DFT results

formula & symmetry & functional & fraction of incident sunlight absorbed by an opaque specimen [%] & fraction of daylight transmitted by a 10-nm-thick film [%] & width of the energy range where the principal components of Re ε differ in sign [eV] & average interband dielectric loss factor ε″ over the 800–2500 nm band \\
\hline
chalcopyrite copper indium diselenide & - & r²SCAN & 71 & 52 & 0.00 & 3.1 \\
hexagonal BaSnGe & P6$_3$/mmc & r²SCAN & 53 & 23 & 0.00 & 14 \\
monoclinic W$_3$Al$_8$ & C2/m & r²SCAN & 51 & 18 & 0.00 & 11 \\
orthorhombic Ba$_2$BiAs & Cmcm & r2SCAN+rVV10 & 66 & 43 & 0.00 & 4.9 \\
MgZr2As2 & P4/mbm & r²SCAN & 52 & 27 & 0.00 & 20 \\
hexagonal perovskite Ba$_3$YbRu$_2$O$_9$ & - & r²SCAN & 79 & 77 & 0.00 & 2.7 \\
orthorhombic Ca$_7$Sn$_2$GeN$_2$ & Cmmm & r²SCAN & 62 & 34 & 0.00 & 7.6 \\
monoclinic RbPbMoO$_5$ & C2/c & r²SCAN & 71 & 95 & 1.70 & 0.67 \\